Calculated properties

compound	space group	case	method	remark	result
Hf-Pd-Mn-Ga compound HfPdMnGa	F$\bar{4}$3m	-	WC	-	density of states within about 0.2 eV of the Fermi level 0.402 states/eV per atom; mean Fermi velocity 1.883 10⁵ m/s
Co-Ga compound Co$_3$Ga	Cmcm	at the lattice parameters of Co$_3$Si	HSE06	doubtful: it relaxed to a cell whose proportions differ from the given one's by over 8%	density of states within about 0.2 eV of the Fermi level 0.245 states/eV per atom; spin polarisation near the Fermi level 5.85 %; largest spin moment on one atom 2.041 μB
AuIn2	Fm-3m	+3.6% shear strain between [001] and [110]	HSE06	doubtful: the k-mesh, or the interpolation on it, may be too coarse	density of states within about 0.2 eV of the Fermi level 0.306 states/eV per atom; mean Fermi velocity 13.41 10⁵ m/s
Ti-Zn-Al compound TiZnAl	P6$_3$/mmc	+2% [1$\bar{1}$00] uniaxial strain	MS1	doubtful	density of states within about 0.2 eV of the Fermi level 0.479 states/eV per atom
Zn$_2$V$_2$Se$_3$S$_3$	Pm	-	r2SCAN	-	density of states within about 0.2 eV of the Fermi level 0.426 states/eV per atom; spin polarisation near the Fermi level 78.53 %; largest spin moment on one atom 1.554 μB
Pd4NiCuSn2	Pmmm	+1.5% shear strain between [010] and [001]	optB88-vdW	-	density of states within about 0.2 eV of the Fermi level 0.411 states/eV per atom
aluminum boride AlB$_2$	P6/mmm	-2% [1$\bar{1}$00] uniaxial strain	PBEsol	-	density of states within about 0.2 eV of the Fermi level 0.124 states/eV per atom; energy relative to the unstrained cell 6.160 meV/atom; uniaxial stress, positive in tension -11.57 GPa
gold copper zirconium telluride Au$_2$CuZrTe$_4$	I$\bar{4}$2m	-	vdW-DF2	-	density of states within about 0.2 eV of the Fermi level 0.824 states/eV per atom
silver fluoride Ag$_2$F$_3$	P4/mmm	-	SCAN	-	density of states within about 0.2 eV of the Fermi level 0.401 states/eV per atom
CaWMnP2	#119	uniaxially strained by -1% along [100]	MVS	-	density of states within about 0.2 eV of the Fermi level 0.482 states/eV per atom; spin polarisation near the Fermi level -15.60 %; largest spin moment on one atom 3.128 μB
Mg-Zr-Pt-Zn compound MgZr$_2$Pt$_4$Zn	R$\bar{3}$m	-	r2SCAN	-	density of states within about 0.2 eV of the Fermi level 0.492 states/eV per atom
Nb7Mo	P4/mmm	+0.75% biaxial strain in the (110) plane	HSE06	-	density of states within about 0.2 eV of the Fermi level 1.001 states/eV per atom; energy relative to the unstrained cell 1.186 meV/atom; mean in-plane stress, positive in tension 1.438 GPa